First-principles data

* O vacancy with 2 La in place of 2 Hf beside it near the interface of amorphous HfO2 on monolayer MoS2, a-HfO2 side of interface 1, d = 1.1 Å: r2SCAN+rVV10 (remark: one site in one model; shallow levels aren't counted; the defect moves or rebonds away from this site; a nearby site is lower; a lower state of another sort isn't counted; includes a wider rearrangement of the stack) stable charge with the Fermi level at the VBM of monolayer MoS2 1 e, stable charge with the Fermi level at the CBM of monolayer MoS2 0.00 e
* Mo_Si near the interface of monolayer MoS2 capped with amorphous SiO2, 4-coordinated site (all O) in amorphous SiO2, 5.3 Å away from interface 2: r2SCAN+rVV10 (remark: one site in one model; shallow levels aren't counted) stable charge with the Fermi level at the VBM of monolayer MoS2 1 e, stable charge with the Fermi level at the CBM of monolayer MoS2 0.00 e